{"compound": "dissociation of C2F3Cl⁺ into CFCl and CF2⁺ in the gas phase", "system": "parent molecule: chlorotrifluoroethylene", "method": "ωB97M-V//ωB97X-D3(BJ)", "remark": "not checked against measurements", "dissociation energy at 0 K [eV]": 5.32}
{"compound": "the gas-phase dissociation GeMe2I2⁺ (rearranged) → GeMe2I + I⁺", "method": "ωB97M-V//ωB97X-D3(BJ)", "remark": "not checked against measurements", "dissociation energy at 0 K [eV]": 4.43}
{"compound": "the gas-phase dissociation SiH(vinyl)⁺ → Si(vinyl)⁺ + H", "method": "ωB97M-V//ωB97X-D3(BJ)", "remark": "not checked against measurements", "dissociation energy at 0 K [eV]": 1.58}
{"compound": "removal of one neutral bromine atom from gaseous FeOBr2⁻ to leave FeOBr⁻", "method": "ωB97M-V//ωB97X-D3(BJ)", "remark": "not checked against measurements; unsure, as CCSD(T) disagrees", "dissociation energy at 0 K [eV]": 3.06}
{"compound": "reaction NiS⁺(g) → Ni(g) + S⁺(g)", "method": "ωB97M-V//ωB97X-D3(BJ)", "remark": "not checked against measurements", "dissociation energy at 0 K [eV]": 5.16}
{"compound": "gas-phase dissociation SnMe(OMe)⁺ → SnMe⁺ + OCH3", "method": "ωB97M-V//ωB97X-D3(BJ)", "remark": "not checked against measurements", "dissociation energy at 0 K [eV]": 1.95}
{"compound": "gas-phase dissociation InMe2(SiMe3)⁻ → InMe(SiMe3) + CH3⁻", "method": "ωB97M-V//ωB97X-D3(BJ)", "remark": "not checked against measurements", "dissociation energy at 0 K [eV]": 3.08}
{"compound": "gas-phase dissociation n-C3F7OCF=CF2⁺ → CF2OCFCF2⁺ + C2F5", "system": "parent molecule: perfluoro(propyl vinyl ether)", "method": "ωB97M-V//ωB97X-D3(BJ)", "remark": "not checked against measurements", "dissociation energy at 0 K [eV]": 2.48}
{"compound": "dissociation of C2F5COF⁻ into CF2CF2CFO and F⁻ in the gas phase", "system": "parent molecule: pentafluoropropionyl fluoride", "method": "ωB97M-V//ωB97X-D3(BJ)", "remark": "not checked against measurements", "dissociation energy at 0 K [eV]": 2.66}
{"compound": "reaction Ni(CO)3(OH2)⁺(g) → Ni(CO)2(OH2)⁺(g) + CO(g)", "method": "ωB97M-V//ωB97X-D3(BJ)", "remark": "not checked against measurements; far from the other functionals; the double hybrid and the other functionals disagree", "dissociation energy at 0 K [eV]": 0.67}
{"compound": "gas-phase Cl–F bond cleavage in ClF⁻ yielding Cl⁻ + F", "method": "ωB97M-V//ωB97X-D3(BJ)", "remark": "not checked against measurements", "dissociation energy at 0 K [eV]": 1.42}
{"compound": "AlF⁺ + O dissociation pathway of isolated AlOF⁺", "method": "ωB97M-V//ωB97X-D3(BJ)", "remark": "not checked against measurements", "dissociation energy at 0 K [eV]": 3.53}
{"compound": "gas-phase dissociation SnMe2(OH)⁻ → SnMe(OH) + CH3⁻", "method": "ωB97M-V//ωB97X-D3(BJ)", "remark": "not checked against measurements", "dissociation energy at 0 K [eV]": 3.08}
{"compound": "gas-phase dissociation SMe⁺ → CH3⁺ + S", "system": "parent molecule: methanethiyl radical", "method": "ωB97M-V//ωB97X-D3(BJ)", "remark": "not checked against measurements", "dissociation energy at 0 K [eV]": 3.72}
{"compound": "gas-phase dissociation InEt(hmds)⁺ → In(hmds)⁺ + C2H5", "system": "hmds: bis(trimethylsilyl)amido", "method": "ωB97M-V//ωB97X-D3(BJ)", "remark": "not checked against measurements", "dissociation energy at 0 K [eV]": 2.58}
{"compound": "the gas-phase dissociation CH3C≡CH⁺ → C2H + CH3⁺", "system": "parent molecule: propyne", "method": "ωB97M-V//ωB97X-D3(BJ)", "remark": "not checked against measurements", "dissociation energy at 0 K [eV]": 5.27}
{"compound": "the gas-phase dissociation 1,3-C4H6⁺ → CH2CHCCH2 + H⁺", "system": "parent molecule: 1,3-butadiene", "method": "ωB97M-V//ωB97X-D3(BJ)", "remark": "not checked against measurements", "dissociation energy at 0 K [eV]": 8.89}
{"compound": "loss of H⁺ from gas-phase SiH(NCO)⁺ leaving neutral Si(NCO)", "method": "ωB97M-V//ωB97X-D3(BJ)", "remark": "not checked against measurements", "dissociation energy at 0 K [eV]": 7.79}
{"compound": "the gas-phase dissociation InH3(NMe3)⁻ (in loosely held pieces) → InH2(NMe3)⁻ + H", "method": "ωB97M-V//ωB97X-D3(BJ)", "remark": "not checked against measurements; the ion is at best metastable; a dipole-bound anion wouldn't show in this basis", "dissociation energy at 0 K [eV]": 2.08}
{"compound": "the gas-phase dissociation GeH3Cl⁻ → GeH2Cl⁻ + H", "method": "ωB97M-V//ωB97X-D3(BJ)", "remark": "not checked against measurements", "dissociation energy at 0 K [eV]": 1.31}
{"compound": "GeF2Cl⁺ + F dissociation pathway of isolated GeF3Cl⁺", "method": "ωB97M-V//ωB97X-D3(BJ)", "remark": "not checked against measurements", "dissociation energy at 0 K [eV]": 1.92}
{"compound": "gas-phase dissociation GaMe2(NEt2)⁺ → GaMe2⁺ + NEt2", "method": "ωB97M-V//ωB97X-D3(BJ)", "remark": "not checked against measurements", "dissociation energy at 0 K [eV]": 1.98}
{"compound": "C2H4 loss from the weakly bound gas-phase complex SnCl2(C2H4)⁻ to give SnCl2⁻", "method": "ωB97M-V//ωB97X-D3(BJ)", "remark": "not checked against measurements", "dissociation energy at 0 K [eV]": 0.16}
{"compound": "dissociation of SnClBr2⁻ into SnClBr and Br⁻ in the gas phase", "method": "ωB97M-V//ωB97X-D3(BJ)", "remark": "not checked against measurements", "dissociation energy at 0 K [eV]": 2.13}
{"compound": "loss of I⁺ from gas-phase OsI4⁺ leaving neutral OsI3", "method": "ωB97M-V//ωB97X-D3(BJ)", "remark": "not checked against measurements; includes a large, rough spin-orbit shift; the ion may have a lower form", "dissociation energy at 0 K [eV]": 3.93}
{"compound": "gas-phase dissociation dmap⁺ (rearranged) → (CH3)2NCH2CHCH3⁺ (rearranged) + O", "system": "parent molecule: 1-dimethylamino-2-propoxyl radical", "method": "ωB97M-V//ωB97X-D3(BJ)", "remark": "not checked against measurements", "dissociation energy at 0 K [eV]": 4.08}
{"compound": "gas-phase dissociation HfBr(NMe2)2⁺ → Hf(NMe2)2 + Br⁺", "method": "ωB97M-V//ωB97X-D3(BJ)", "remark": "not checked against measurements", "dissociation energy at 0 K [eV]": 10.14}
{"compound": "dissociation of TiCl3I⁻ into TiCl2I and Cl⁻ in the gas phase", "method": "ωB97M-V//ωB97X-D3(BJ)", "remark": "not checked against measurements; unsure, as CCSD(T) disagrees", "dissociation energy at 0 K [eV]": 3.27}
{"compound": "loss of F⁺ from gas-phase AlF(NH2)2⁺ leaving neutral Al(NH2)2", "method": "ωB97M-V//ωB97X-D3(BJ)", "remark": "not checked against measurements", "dissociation energy at 0 K [eV]": 14.83}
{"compound": "dissociation of WOCl4(AsH3)⁻ into WCl4(AsH3) and O⁻ in the gas phase", "method": "ωB97M-V//ωB97X-D3(BJ)", "remark": "not checked against measurements; far from the other functionals", "dissociation energy at 0 K [eV]": 7.75}
{"compound": "gas-phase dissociation Ru(allyl)(CO)2⁺ → Ru(allyl)(CO) + CO⁺", "method": "ωB97M-V//ωB97X-D3(BJ)", "remark": "not checked against measurements", "dissociation energy at 0 K [eV]": 8.89}
{"compound": "removal of one neutral bromine atom from gaseous PdBr2⁻ to leave PdBr⁻", "method": "ωB97M-V//ωB97X-D3(BJ)", "remark": "not checked against measurements", "dissociation energy at 0 K [eV]": 3.81}